Calculated properties

- V2AuS4 (Imm2, #44): PET-OMAD-S (machine-learned potential) V/N 18.1 Å^3/atom
- Ga5AlAs5Sb (Cm, #8), point defect P_Sb, 1 in 4: DFT (r2SCAN) energy of substitution -0.76 eV
- RuPd5GeSi2 (Amm2, #38), (110) face, 5.2 Å film: r²SCAN+SOC workfunction 4.55 eV
- InCu3Ga4O8 (Pmm2), neutral O vacancy (site 2 of 4), 32-atom cell: HISS (remark: doubtful) M_tot per cell 0.500 Bohr magnetons, maximum site-projected spin moment 0.039 Bohr magnetons
- YScPd2 (Fm-3m, #225), (110) face, 4.8 Å film: DFT (PBEsol) density of electronic states g(E) within roughly 0.2 eV on either side of the Fermi level 0.794 states/eV per atom
- Sc6SiSe5, film with its surfaces parallel to the (010) planes, about 12 Å thick ({110} on the underlying cubic axes): MS-PBEl density of electronic states g(E) within roughly 0.2 eV on either side of the Fermi level 0.558 states/eV per atom
- V4AlSe8 (F-43m, #216), (001) face, 5.0 Å film: hybrid DFT (HSE06) (remark: doubtful: the cells may be in different spin or electronic states, so their differences needn't come from the stated change) theoretical Eg 1.33 eV
- 1T-NbS2 (P-3m1): r²SCAN+D3(BJ) V/N 19.3 Å^3/atom
- Ni2Ge (P-62m): MACE-MPA-0 (machine-learned potential) V/N 11.9 Å^3/atom
- Sr2GaNbO6 (I4/m): MACE-MPA-0 (machine-learned potential) V/N 12.7 Å^3/atom
- Nb4IrPd3Si4 (Pm, #6), neutral point defect C_i, 24-atom cell, from the pure elements: hybrid DFT (HSE06) (remark: doubtful: it includes the strain energy of another functional's geometry) ΔEf 1.95 eV
- RhPt2B (Pmmn, #59), (100) face, 4.2 Å film: SG4 density of electronic states g(E) within roughly 0.2 eV on either side of the Fermi level 1.286 states/eV per atom
- RbCrSe2 (R-3m, #166), (11-20) face, 7.6 Å film: HISS maximum site-projected spin moment 3.333 Bohr magnetons
- BaCaAsF, film with its surfaces parallel to the (101) planes, about 8 Å thick (on the ordered crystal's own axes): EV93 CBM depth below vacuum 1.86 eV
- Ni2CuIn2 (P-3m1, #164), point defect Mn_Cu, 1 in 6: PET-OMat-S (machine-learned potential) energy of substitution -0.11 eV
- HfNbZn2 (P4/mmm, #123), point defect Sc_Hf, 1 in 8: DFT (r2SCAN) energy of substitution -0.03 eV